Simulation summary

We ran r²SCAN+rVV10 on HfCl4 adsorbed on a full inhibitor layer of trimethoxy(propyl)silane (bound by Si(nPr)(OMe)3 → SiC5H13O2* + CH3O*; 1.7 per nm²), less one molecule per cell, on TiN (100), bare (supercell area of 1.78 nm²) (remark: its electronic state is in doubt) and found that its closest approach of the molecule's Cl to any surface Ti atom is 2.54 Å, its closest approach of the molecule's Hf to any surface N atom is 2.20 Å, its d(Hf_mol···O_inh), shortest is 2.04 Å, its z(Hf, precursor) − z(top heavy atom, undisturbed layer) is -2.0 Å and its sum of the Bader net atomic charges over the adsorbed molecule is -0.45 e.